Simulation summary

We ran r2SCAN+rVV10 on the reaction AlH3* → Al vacancy + AlH3(g) at a top Al atom (originally bonded to 5 F) on alpha-AlF$_{3}$ (01-12), 5-fold coordinated site (1.92 nm² surface cell) (remark: not checked against measurements) and found that its energy cost of releasing the etch product from the surface into the gas phase is 3.92 eV.
When the reaction Al(Me2amd)2* + F* → Al vacancy + AlF(Me2amd)2(g) (Me2amd = N,N'-dimethylacetamidinate) at a top Al atom (originally bonded to 3 O and 3 F) on (0001) surface of fluorinated α-Al$_{2}$O$_{3}$, 15.3 F atoms/nm² (1.37 nm² surface cell) is calculated with ωB97M-V//r2SCAN+rVV10 (remark: not checked against measurements), the energy cost of releasing the etch product from the surface into the gas phase is 2.32 eV.
We ran RPBE//r2SCAN+rVV10 on the reaction Cu(acnac)* + H* (on O) → Cu vacancy holding 1 H + Cu(acnac)(g) (acnac = 4-iminopent-2-en-2-olate) at a top Cu atom (originally bonded to 1 O) on unpassivated Cu$_{2}$O(111) surface (1.24 nm² surface cell) (remark: not checked against measurements; its electronic state is in doubt) and found that its energy cost of releasing the etch product from the surface into the gas phase is 1.07 eV.
We ran HSE06-D3(BJ)//r2SCAN+rVV10 on the reaction In(acac)2* + F* → In vacancy + InF(acac)2(g) at a top In atom (originally bonded to 3 O and 3 F) on fluorinated In$_{2}$O$_{3}$(111) surface of the bixbyite phase at a F coverage of 3.4 nm⁻² (1.78 nm² surface cell) (remark: not checked against measurements; a state may be metastable) and found that its energy cost of releasing the etch product from the surface into the gas phase is 5.20 eV.
When the reaction La(py)* + 3 Cl* → La vacancy + LaCl3(py)(g) (py = pyridine) at a top La atom (originally bonded to 8 Cl) on LaCl$_{3}$(10-10) (1.96 nm² surface cell) is calculated with HSE06-D3(BJ)//r2SCAN+rVV10 (remark: not checked against measurements), the energy cost of releasing the etch product from the surface into the gas phase is 5.02 eV.
When the reaction Zr(HCOO)4* → Zr vacancy + Zr(HCOO)4(g) at a top Zr atom (originally bonded to already come out onto the surface, 6.4 Å from its site, and has 6 F) on fluorinated m-ZrO$_{2}$(-111) with 18.0 F/nm² (on a reconstructed surface, cell area 1.33 nm²) is calculated with RPBE//r2SCAN+rVV10 (remark: not checked against measurements; includes a rearrangement of the surface; the surface has many rebuilt forms, and lower ones may exist; the surface is metastable, as it has a lower form), the energy cost of releasing the etch product from the surface into the gas phase is 0.42 eV.
We ran ωB97M-V//r2SCAN+rVV10 on the reaction Ga(acac)2* + F* → Ga vacancy + GaF(acac)2(g) at a top Ga atom (originally bonded to 5 F) on fivefold site on the (01-12) surface of GaF$_{3}$ (2.01 nm² surface cell) (remark: not checked against measurements; a state may be metastable) and found that its energy cost of releasing the etch product from the surface into the gas phase is 4.76 eV.
When the reaction LaCl3(PEt3)* + 3 H* (on O) → La vacancy holding 3 H + LaCl3(PEt3)(g) at a top La atom (originally bonded to 6 O) on clean h-La$_{2}$O$_{3}$(0001) (1.20 nm² surface cell) is calculated with HSE06-D3(BJ)//r2SCAN+rVV10 (remark: not checked against measurements; a state may be metastable), the energy cost of releasing the etch product from the surface into the gas phase is 5.33 eV.
We ran r2SCAN+rVV10 on the reaction Zr(HCOO)4* → Zr vacancy + Zr(HCOO)4(g) at a top Zr atom (originally bonded to 6 F) on β-phase ZrF$_{4}$(100) (1.54 nm² surface cell) (remark: not checked against measurements; a state may be metastable) and found that its energy cost of releasing the etch product from the surface into the gas phase is 4.62 eV.
When the reaction Hf(TMEDA)* + 4 F* → Hf vacancy + HfF4(TMEDA)(g) (TMEDA = tetramethylethylenediamine) at a top Hf atom (originally bonded to 5 F and 1 O) on amorphous-phase HfO$_{2}$, θ(F) = 6.7 nm⁻² (1.19 nm² surface cell) is calculated with HSE06-D3(BJ)//r2SCAN+rVV10 (remark: not checked against measurements; a state may be metastable; one patch of a glass that a learned potential made; the surface is metastable, as it has a lower form), the energy cost of releasing the etch product from the surface into the gas phase is 4.12 eV.
We ran RPBE//r2SCAN+rVV10 on the reaction Co(DME)* + 2 Cl* → Co vacancy + CoCl2(DME)(g) (DME = 1,2-dimethoxyethane) at a top Co atom (originally bonded to 5 Cl) on CoCl$_{2}$(10-14) (1.49 nm² surface cell) (remark: not checked against measurements) and found that its energy cost of releasing the etch product from the surface into the gas phase is -0.05 eV.
We ran RPBE//r2SCAN+rVV10 on the reaction HfCl3* + F* → Hf vacancy + HfFCl3(g) at a top Hf atom (originally bonded to 6 F) on amorphous HfOF2 (1.39 nm² cell) (remark: not checked against measurements; one site of one small amorphous model) and found that its energy cost of releasing the etch product from the surface into the gas phase is -0.15 eV.